Calculated properties

formula & space group & theory & incompressibility [GPa] \\
\hline
Nb$_2$VAl$_3$ & C2/m, no. 12 & PBEsol & 154 \\